Task: estimate the DFT-LDA result for rhombohedral barium bismuthate (space group R-3, No. 148).
Answer: density of states within about 0.2 eV of the Fermi energy 0.073 states/eV per atom

Q: What does rSCAN give for AlGaNa2O4 (space group C2/m, No. 12) (remark: doubtful)?
A: The harmonic average of the effective mass of holes over crystal directions is 1.515 m0.

Q: What does PBE+D4 give for Al2As3Ga2P (space group Cm, No. 8) (uniaxial strain ∥ [100]: +1%)?
A: The effective mass of electrons is 0.09 m0.

Task: estimate the PET-MAD-S 1.6 (machine-learned potential) result for F6K2TlW (space group Fm-3m, No. 225).
Answer: volume 19.8 Å^3/atom

Task: estimate the PET-OMAD-S (machine-learned potential) result for Cu3O5Sr2 (space group Immm, No. 71) (-2% (100) biaxial strain).
Answer: energy difference ΔE with respect to the unstrained lattice 10.09 meV/atom and mean in-plane normal stress in the tension-positive convention -6.792 GPa

Q: What does WC give for NaSeTeY (space group R3m, No. 160) (same cell size and shape as NaBiSeTe)?
A: The theoretical minimum direct energy gap is 2.281 eV.

Task: estimate the PET-OMat-S (machine-learned potential) result for IIr2La2 (space group P63/mmc, No. 194).
Answer: C44 16.14 GPa, ν_VRH 0.325, polycrystalline longitudinal elastic wave velocity v_l 3.136 km/s, transverse wave speed c_T in a polycrystalline solid 1.598 km/s and Θ_D (elastic) 172.5 K

Task: estimate the MACE-MPA-0 (machine-learned potential) result for CaCu2O4Sr (space group P4/mmm, No. 123) (+1% (001) biaxial strain).
Answer: energy difference ΔE with respect to the unstrained lattice 2.797 meV/atom and mean in-plane normal stress in the tension-positive convention 3.434 GPa